With HSE06, we obtain for a Fe–H defect pair (Feᵢ–Hᵢ) in Si (net magnetization 2 μB (q = +1), 3 μB (q = 0), metastable geometry for q = 0) (remark: one vibration describes it poorly; from an extrapolated curve; such barriers missed their lab check, and real ones can be far lower) a classical capture barrier from the configuration-coordinate curves (electron capture at charge +1) of 0.00 eV and a Marcus capture barrier (electron capture at charge +1) of 0.00 eV. With DD-r²SCAN, we obtain for a Hf vacancy (V(Hf)) in ferroelectric orthorhombic HfO₂ (net magnetization 1 μB (q = -1), 0 μB (q = -2)) (remark: from an extrapolated curve; such barriers missed their lab check, and real ones can be far lower) a classical capture barrier from the configuration-coordinate curves (hole capture at charge -2) of 0.13 eV. With HSE06, we obtain for Te on O's site in alpha-quartz SiO2 (P3221) (net spin 1 μB at charge +3 and 2 μB at charge +2) (remark: it has rearranged away from the named sites; an unsure charge correction; the carrier changes its orbital on the way; such barriers missed their lab check, and real ones can be far lower) a classical capture barrier from the configuration-coordinate curves (hole capture at charge +2) of 0.29 eV and a Marcus capture barrier (hole capture at charge +2) of 0.25 eV. Calculations on the W interstitial (Wᵢ) in GaN (net magnetization 1 μB (q = +3), 2 μB (q = +2), metastable geometry for q = +2) with r²SCAN (remark: from an extrapolated curve; such barriers missed their lab check, and real ones can be far lower) yield a classical capture barrier from the configuration-coordinate curves (electron capture at charge +3) of 0.05 eV, a Marcus capture barrier (electron capture at charge +3) of 0.02 eV, a classical capture barrier from the configuration-coordinate curves (hole capture at charge +2) of 0.31 eV and a Marcus capture barrier (hole capture at charge +2) of 0.41 eV. With r²SCAN, we obtain for the Ir interstitial (Irᵢ) in beta-Si₃N₄ (net magnetization 1 μB (q = -2), 0 μB (q = -3), metastable geometry for q = -2) (remark: one charge is never the lowest (negative U); the carrier changes its orbital on the way; such barriers missed their lab check, and real ones can be far lower) a classical capture barrier from the configuration-coordinate curves (electron capture at charge -2) of 0.07 eV, a Marcus capture barrier (electron capture at charge -2) of 0.11 eV and a Marcus capture barrier (hole capture at charge -3) of 1.02 eV. With DD-r²SCAN, we obtain for a substitutional Nb impurity at the Si site (Nb(Si)) in 4H-SiC (Si_k site, net magnetic moment 0 μB when the charge is +1 and 1 μB when it is 0) (remark: from an extrapolated curve; such barriers missed their lab check, and real ones can be far lower) a classical capture barrier from the configuration-coordinate curves (electron capture at charge +1) of 0.83 eV. With HSE06, we obtain for a substitutional Te impurity at the O site (Te(O)) in β-Ga₂O₃ (#12) (3-coordinate O site, mean O–Ga bond length 1.91 Å, spin-only moments 0 μB (charge +6) and 1 μB (charge +5), charge +6 in a higher-lying local minimum) (remark: it has rearranged away from the named sites; the same atoms are lower as another defect; one charge is never the lowest (negative U); an unsure charge correction; from an extrapolated curve; such barriers missed their lab check, and real ones can be far lower) a classical capture barrier from the configuration-coordinate curves (electron capture at charge +6) of 0.36 eV.